Computed values

crystal & space group & system & method & remark & result \\
\hline
reaction Co(acac)2* → Co(CH3C(O)CHC(CH2)O)(acac)* + H* on Co/Si-terminated CoSi(100) precovered with 14.1 Si per nm² & - & 1.56 nm² cell, acac: acetylacetonate & rev-vdW-DF2 & the surface itself rearranges & length of the breaking C-H bond in the transition state 1.74 Å; TS imaginary mode frequency with a frozen slab (absolute value) 543 cm^-1; q_Bader(ads) at the TS -2.43 e; ZPE correction to the forward barrier -0.16 eV \\
cubic CoSi2 & Fm-3m & Zn diffusion by exchange with a vacancy, replacing silicon, with a silicon-site vacancy as its partner & optB86b-vdW on r2SCAN geometries & not checked against measurements; a structure wasn't relaxed in its final electronic state & solute–vacancy binding enthalpy at 0 K (positive when the pair is bound) 0.11 eV \\
crystalline AlP (F-43m) containing 6.25 Be_Al impurities per hundred Al sites (1.5×10²¹ cm⁻³) & - & periodic neutral impurities, r2SCAN lattice of the undoped host, spin-orbit coupling neglected & HSE06 on r2SCAN geometries & not checked against measurements & hole–dopant coupling strength (RMS matrix element × cell volume, Δk = 0.81 Å⁻¹, 0.16 eV from the VBM) 37 eV Å³ \\
C on O's site with added H near the interface of amorphous SiO2 on β-Ga2O3(-201) & - & depth 3.2 Å in β-Ga2O3 (from interface 1) & HSE & one site in one model; includes a wider rearrangement of the stack; an unsure charge correction; the passivant doesn't stay bonded at the defect; its depth differs with its charge; not checked against measurements & binding energy (positive if bound) relative to interstitial H 5.2 Å into the β-Ga2O3 (Fermi level at mid-gap of β-Ga2O3) 2.29 eV \\
TiO2:In,H (rutile, 1 In_Ti + 1 H_i in 16 f.u.) & - & lowest-energy configuration found, relaxed to zero stress, space group P1, parent rutile axes with a ≤ b & r2SCAN+rVV10 & not checked against measurements; the rutile cell can't hold a distortion that may lower it; the cell is polar, so this may be a frozen ferroelectric's response; undoped rutile TiO2 comes out much too soft; includes local shifts around the defects & ionic dipole moment per unit volume from formal charges 5.7 μC cm⁻² \\
amorphous gallium zinc oxide with an atomic Ga:Zn ratio of 5:1 & - & O atom (bonded to 2 Ga and 1 Zn; 3.53 Å from the defect) at interstitial H (charge -1; as a hydroxyl; nearest metals Ga at 2.4 Å, Ga at 2.5 Å, Ga at 2.9 Å, Ga at 3.0 Å and Ga at 3.2 Å) & r²SCAN & not checked against measurements; a learned potential made the glass; metals trap two of the electrons; includes a lasting rearrangement of the glass; without the cell's charged background, about 0.2 eV higher per unit of positive charge; with the core hole its sign may differ & ΔEB(O 1s, initial state) with respect to the pristine-film O average -0.15 eV; initial-state O 1s core-level binding energy shift relative to the same atom in the defect-free structure 0.07 eV \\
(111) face of bare rhodium & - & ordered monolayer of the alcohol C4H10O (R-OH → RO* + ½ H2, R = butyl), molecular coverage 4.02 nm⁻², 1 per periodic cell & rev-vdW-DF2 & - & gauche defect count of the molecular tails 0 per cell; mean molecule–substrate bond count 3 per molecule; average O(molecule)–Rh(surface) bond distance 2.13 Å \\
orthorhombic HfO2 & Pca21 & Ta dopant on a Hf site (Ta_Hf), charge 0, spin 1/2, about C1 symmetry, nucleus: Hf with 7 O at 2.04 to 2.23 Å, 3.5 Å from the atom with the most spin & DD-PBE0 on HSE06 geometries & hardly checked against measurements for such a metal; the electron may be partly the host's own; the isotropic part lacks core polarization & isotropic component of the ¹⁷⁷Hf hyperfine tensor 8.14 MHz; ¹⁷⁷Hf dipolar HFC A_dip (A∥ = A_iso + 2A_dip) 0.27 MHz \\
a-Si:H (10% H, H12Si108 cell) & - & reaction Si-Si + HBr → Si-Br + H-Si of one molecule with one Si-Si bond, one 2.29 Å bond taken as representative, with the attacked Si bonded to 1 H and 3 Si and the leaving Si bonded to 4 Si at angles of 103°, 113° and 123° to the bond & r2SCAN+rVV10 & this method missed its lab check on reaction energies; a learned potential made the glass; other bonds change too; some cells of the glass have a lower form; the attacked bond doesn't fully break & Gibbs free energy of reaction at 25 °C with each gas at 1 bar 1.31 eV; Gibbs free energy of reaction at 400 °C with each gas at 1 bar 1.88 eV; Gibbs free energy of reaction at 900 °C with each gas at 1 bar 2.60 eV \\
α-In2Se3-type Ga2SeTe2 monolayer ordered Se-Ga-Te-Ga-Te upward & - & relaxed starting from the polar arrangement, bottom metal 4-fold, top metal 6-fold coordinated & GGA-PBEsol & not checked against measurements; rough, as the gap is nearly or fully closed; another form is lower than the polar one & thickness between the outermost atomic planes 6.82 Å; out-of-plane offset of the central anion from the metals' mean height, positive upward 0.413 Å; vertical 2D polarization (up is positive) -4.35 pC/m; electrostatic potential jump across the slab, top minus bottom vacuum -0.492 V \\
zinc-doped GaAlAs2 (P-4m2) containing 6.8×10²⁰ cm⁻³ of substitutional Zn_Al (6.25% of that sublattice) & - & ordered alloy, periodic dopants in charge state q = 0, undoped lattice parameters from r2SCAN, w/o SOC & TASK on r2SCAN geometries & the same calculation in HSE06 missed its lab check & optical effective mass m*_opt (undoped host, rigid bands, same hole concentration) 0.479 m₀; unscreened intraband plasma energy ħω_p of the dopant-free host with the Fermi level rigidly shifted to the same hole density 1.40 eV \\
amorphous 1:4:1 indium-gallium-zinc oxide & - & O atom (bonded to 1 In and 2 Ga; 3.68 Å from the defect) at interstitial H (charge -1; as a hydroxyl; nearest metals Ga at 2.2 Å, Ga at 2.7 Å, Ga at 2.7 Å, Ga at 2.8 Å and In at 3.0 Å) & r²SCAN & such values missed their lab check; a learned potential made the glass; metals trap two of the electrons, and in HSE06 such forms are almost never as stable as charge +1; includes a lasting rearrangement of the glass & ¹⁷O QCC (C_Q) 5.24 MHz; EFG asymmetry parameter η 0.78 \\
h-BN & P63/mmc & C dopant on a N site (C_N), at the experimental lattice parameters, charge state +1 & r²SCAN & such values missed their lab check & N 1s core-electron binding energy shift ΔCEBE referenced to defect-free bulk (initial-state model, mean of 6 atoms at a distance of 2.5 Å from the defect centre) 0.93 eV; initial-state N 1s core-level shift ΔEB with respect to the perfect crystal for the atom at 3.6 Å from the defect centre 0.65 eV \\
α-Al2O3 & R-3c & Mg-La pair (Mg_Al–La_Al), charge 0, spin 1/2, about C1 symmetry, nucleus: Al with 6 O at 1.85 to 1.97 Å, 1.86 Å from the atom with the most spin & PBEsol on HSE06 geometries & the isotropic part lacks core polarization & ²⁷Al Fermi contact coupling A_iso -9.22 MHz; ²⁷Al anisotropic hyperfine constant b (A∥ = a + 2b) 0.60 MHz \\
Si3H8(a) → SiH3SiH2(a) + SiH3(a) on Si-terminated NiSi2(111) with 1.7 adsorbed PF3 per nm² & - & cell cross-section 1.15 nm^2 & harmonic transition-state theory on RPBE//rev-vdW-DF2 & any barrier to entering the layer is left out; only an estimate, as no saddle converged & base-10 logarithm of the reaction probability per incident gas molecule at 300 °C, if not blocked by the layer -16.7 \\
dimerized Si(100)-(2×1) with one NH2 at the same end of every dimer in the row and one H at the opposite end & - & etch step (*Si)2(*SiH)Si(NH2) + HF(g) + H2O(g) → (*Si)(*SiH)SiF(NH2) + *SiH + H2O(g) (HF breaking the Si-Si back bond, with H2O as the proton's relay), supercell cross-section 1.18 nm² & RPBE//r2SCAN+rVV10 & r2SCAN+rVV10 missed its lab check on barriers & activation energy Ea with respect to the adsorbed reactant state 2.28 eV \\